Q: What does RPBE ΔSCF on r2SCAN+rVV10 geometries give for a C atom (in CO; bonded to O, and to Co of the surface) of reacted COS (split into CO (on Co) and S (on Co and Si)) on bare CoSi2(111) slab whose topmost trilayer is Si–Co–Si (at a coverage of 0.91/nm²) (remark: not checked against measurements; other products may be lower)?
A: The C 1s CLS with the bare substrate's work function added, vs. gaseous COS (C site bonded to O and S) is -4.12 eV.

Q: What does hybrid DFT (HSE06) give for Se on O's site in bixbyite In2O3 (Ia-3) (with the pure elements as reservoirs) (remark: not checked against measurements)?
A: The formation energy with the Fermi level at midgap is 3.39 eV, the favoured charge state with the Fermi energy at the middle of the band gap is 2 e, the ΔEf(q = +4) with the Fermi energy at the VBM is -1.47 eV, the ΔEf(q = +2) with the Fermi energy at the VBM is 0.79 eV and the ΔEf(q = 0) with the Fermi energy at the VBM is 4.14 eV.

Q: What does HSE06//r2SCAN+rVV10 give for the reaction OH(surface) + 1/2 F2(g) → F(surface) + 1/2 O2(g) + 1/2 H2(g) on OH-covered m-ZrO2(-111) with 4.5 nm⁻² bridge-bonded OH, after one-for-one F-for-OH exchange of 1.5 OH nm⁻² (surface area of 1.33 nm² per cell) (remark: not checked against measurements)?
A: The mean reaction energy between zero coverage and this coverage is -0.86 eV.

Task: estimate the DFT (LDA) result for ferroelectric Pca21-phase HfO2 with uncompensated V_O (3.12% of O sites) ((001) film at 0% biaxial strain, Hf32O62 cell, uniform polarization reversal with oxygen crossing the cation planes, through Pbcm) (remark: not checked against measurements).
Answer: ferroelectric switching barrier 139.6 meV per formula unit, end-point energy difference of the switching path (final minus initial) at fixed dopant arrangement 0.0 meV per formula unit and c-axis spontaneous polarization, half the polarization change on switching 66.0 μC/cm²

Q: What does r2SCAN+rVV10 on rev-vdW-DF2 geometries give for an ordered monolayer of the thiol C7H8S (R-SH → RS* + ½ H2, R = benzyl) on clean Cu(111) (4.55 × 10¹⁴ molecules/cm², 2 per cell) (remark: not checked against measurements)?
A: The bare-substrate work function is 4.96 eV.

Task: estimate the DFT (PBEsol) result for Mg diffusing interstitially in C-type Y2O3 (path: the lowest for long-range travel, charge +2) (remark: a rival form or path lies close; not checked against measurements).
Answer: ΔP_min, lowest principal value of the transition-state elastic dipole tensor less the orientational average of the ground-state one (P > 0 for expansion) -7.4 eV, intermediate principal value of the saddle-point elastic dipole tensor relative to the orientation-averaged ground state (positive = expansive) 2.4 eV and largest principal value of the saddle-point elastic dipole tensor relative to the orientationally averaged ground-state dipole tensor (positive for lattice expansion) 4.7 eV

Task: estimate the CCSD(T)//ωB97X-D3(BJ) result for the gas-phase ion-pair formation e⁻ + Me2SO → CH3SO⁻ + CH3⁺ + e⁻ (parent molecule: dimethyl sulfoxide) (remark: not checked against measurements).
Answer: 0 K thermochemical limit for the reaction 11.02 eV

Task: estimate the rev-vdW-DF2 result for Co(CH3CH(CH2)CH3)(tmeda)Cl adsorbed on Al/Co-terminated CoAl(110) (tmeda: tetramethylethylenediamine) (remark: a bond is so stretched that an adsorbate may be little more than its pieces).
Answer: adsorbate net charge from Bader charge analysis -0.80 e, adsorption-induced work function shift Δφ for a surface area of 1.6 nm² per adsorbate -1.13 eV and wavenumber of the stiffest harmonic adsorbate mode 3061 1/cm

Task: estimate the r2SCAN-D4/SMD//B3LYP-D4 result for the breaking of the Si-Ge bond in a cluster model of SiGe, Si(GeH3)(OH)2-GeH3, on reaction with H2F3⁻ in the aqueous phase (associative attack at 1 molar etchant, with 3 more water molecules included explicitly) (remark: this method missed its lab check).
Answer: ΔG of the reactant complex vs. separated reactants (25 °C) 3.6 kJ mol⁻¹, Gibbs free energy of the first transition state (Si-F bond formation and H transfer) relative to the separated reactants at 25 °C 44.3 kJ mol⁻¹, relative free energy ΔG of the adduct IM1 at 25 °C (separated reactants taken as zero) 19.4 kJ mol⁻¹, Gibbs energy ΔG at 25 °C of transition state 2 (2 hydrogen transfers) referenced to infinitely separated reactants 27.1 kJ mol⁻¹, relative free energy at 25 °C of the adduct formed as the second intermediate, with the sum of the isolated reactants set to zero 29.7 kJ mol⁻¹ and G(TS3, Si-Ge breaking) − ΣG(isolated reactants) at 25 °C 27.5 kJ mol⁻¹

Task: estimate the binary-encounter-Bethe (BEB) theory on Hartree-Fock orbitals with an ωB97M-V threshold result for gaseous CuH(vtms) (name: hydrido(vinyltrimethylsilane)copper) (remark: not checked against measurements; its ionization threshold is unsure; Hartree-Fock's electronic state may differ from DFT's).
Answer: total EI cross section (70 eV) 18.3 Å², total EI cross section (100 eV) 18.2 Å², total EI cross section (200 eV) 15.2 Å², total EI cross section (500 eV) 9.40 Å² and total EI cross section (1000 eV) 5.86 Å²

Q: What does rev-vdW-DF2 give for *Ta(CH3)3Cl + *AlH3Cl → *TaH(CH3)3Cl + *AlH2Cl on Al-terminated Al3Ta(110) (remark: this method puts whole depositions too far uphill)?
A: The ΔEr (each adsorbed species calculated separately) is -0.08 eV.

Q: What does r2SCAN+rVV10 give for a freestanding nanosheet of polar Pmn2_1-phase HfO2 with (101) faces and 4 cation layers (surfaces labeled by the direction of P in the as-cut film, nothing adsorbed, axes of the 3.4 × 5.1 × 3.8 Å cell) (remark: not checked against measurements; the film left that phase as it relaxed, and what it became depends on the search)?
A: The average metal–oxygen bond distance for O bonded to 2 cations at the positively poled surface is 2.02 Å, the mean Bader charge qB of μ_2-O at the surface on the positive side of the polarization is -1.27 e, the average metal–oxygen bond distance for O bonded to 3 cations at the positively poled surface is 2.05 Å, the mean Bader charge qB of μ_3-O at the surface on the positive side of the polarization is -1.28 e, the average metal–oxygen bond distance for O bonded to 4 cations at the positively poled surface is 2.23 Å and the mean Bader charge qB of μ_4-O at the surface on the positive side of the polarization is -1.36 e.

Task: estimate the harmonic transition-state theory on RPBE//rev-vdW-DF2 result for the reaction Ru(cyclo[C(CH2)CHCHCHCH])* → Ru* + cyclo[C(CH2)CHCHCHCH]* on Ru(0001) (remark: DFT didn't follow the whole path).
Answer: log10 k_fwd (s⁻¹) at 200 °C 3.7, log10 k_fwd (s⁻¹) at 300 °C 5.3, log10 k_fwd (s⁻¹) at 400 °C 6.4 and log₁₀(k_−1/s⁻¹), reverse step, per site with θ = 1 for each reacting adsorbate, T = 300 °C 4.1

Task: estimate the PBEsol ΔSCF on r2SCAN+rVV10 geometries result for an N atom (bonded to 2 C and Si, and to Si of the surface) of intact adsorbed SiH3(NiPr2) on bare NiSi(010), in the setting Pnma, whose b is the shortest axis (coverage 0.89 per nm²) (remark: its lab check passed, but had no case like this; the thin slab distorts; the surface is metastable, as it has a lower form).
Answer: binding energy Eb of the nitrogen 1s level with respect to the Fermi energy after calibration to one experimental line 399.46 eV

Q: What does HSE06+rVV10 on r2SCAN+rVV10 geometries give for one Zn atom on free-standing monolayer 1T-ZrS2 with two S vacancies, one in each face and as close as they can be (where it lands, in a periodic sheet of 46 atoms)?
A: The highest occupied level relative to vacuum on the atom side is -5.14 eV and the E_LUMO − E_vac (atom side) is -4.80 eV.

Task: estimate the DFT (r2SCAN) result for the N_O defect in a-In-Ga-Zn-O with a cation ratio of In:Ga:Zn = 1:1:4 (O site, originally CN = 4 with r(Ga–O) = 1.84, 1.88 Å and r(Zn–O) = 2.02, 2.25 Å) (remark: a learned potential made the glass; not checked against measurements, and a related check on crystals missed; a single hole may be bound too weakly; one site in one model; includes a lasting rearrangement of the glass).
Answer: acceptor level (0/-) below Ec 0.59 eV and acceptor level (0/-) above Ev 0.57 eV

Task: estimate the r2SCAN on an unrelaxed geometry taken from a crystal result for gaseous Ti(C5H5)2Cl2 (from the crystal with space group P-1, 4 formula units per primitive cell, hypothetical packing copied from the Zr analogue).
Answer: energy of the S = 1 state relative to the S = 0 state 201 kJ/mol

Q: What does r2SCAN+rVV10 give for the band of the bend of OH bonded to two Al and Mo (mixed with the bend of OH bonded to two Al; the 4th highest in wavenumber of 4 such; one mode per cell) at the reacting site after the step O-H* + MoOCl4 → O-MoOCl3* + HCl on hydroxylated α-Al2O3(0001), with 15.3 bridging OH per nm² (1.4 nm² cell) (remark: the product may have lower forms; less sure, as it couples to atoms that were held)?
A: The relative contribution of the named vibration to the band is 47 %.

Q: What does r2SCAN+rVV10 give for wurtzite Al0.83Sc0.17N with La on 2.08% of the cation sites (stress-free, one quasi-random Al39Sc8LaN48 cell)?
A: The longitudinal acoustic velocity along c (open circuit) is 9.60 km/s.

Q: What does RPBE on rescaled r2SCAN geometries give for a free-standing (100) slab, 0.69 nm thick, of NbAs (I41md) (4-layer slab) (remark: this method missed its lab check on elements' work functions)?
A: The WF is 4.41 eV.

Task: estimate the r2SCAN+rVV10//rev-vdW-DF2 result for the reaction SiI3N(CH3)2* → SiI2N(CH3)2* + I* on Si-terminated hexagonal MoSi2(10-11) (remark: not checked against measurements; the surface itself rearranges).
Answer: ΔEr (each adsorbed species calculated separately) -1.76 eV

Q: What does RPBE//rev-vdW-DF2 give for the reaction of adsorbed NH3 with adsorbed Cl to give adsorbed NH2 and adsorbed HCl on Rh(111) pre-covered with 4.0 Cl atoms per nm² (in-plane cell area 1.01 nm²) (remark: an adsorbed state may be short-lived; only an estimate, as no saddle converged)?
A: The activation energy of the reverse reaction from the separately adsorbed products is 0.23 eV.

Q: What does DFT (PBEsol) give for the antipolar Pbca phase of HfO2 with 12.5% Si substitution on the cation sublattice (zero stress, one Hf28Si4O64 special quasirandom structure (SQS)) (remark: not checked against measurements)?
A: The smallest pseudocubic lattice constant is 4.971 Å, the second-longest pseudocubic lattice parameter is 5.047 Å and the length of the longest pseudocubic cell edge is 5.136 Å.

Q: What does PW6B95-D3(BJ)//ωB97X-D3(BJ) give for the reaction of RuCl4 with CH3OH to form Ru(CH3O)Cl3 and HCl in the gas phase (remark: the same calculation in ωB97M-V missed its lab check on transition metals' reaction enthalpies; a ground state's spin is unsure)?
A: The ΔrH(298 K) is 25.1 kJ mol⁻¹.